Computed values

1. Au2La, (110)-oriented film, thickness ~8 Å, Cu replacing the outermost Au atoms: DFT-HSE06 vacuum work function 3.20 eV
2. In4AlAs2Sb3 (Cm, no. 8): PET-MAD-S 1.6+D3(BJ) (machine-learned potential) E_form -0.27 eV per atom
3. PbMg2S3 (P-3m1, no. 164): HISS calculated electronic band gap 2.07 eV
4. Ag8Al (I4/mmm), (100) surface, 12.8 Å film: DFT-PBEsol calculated electronic band gap 0.00 eV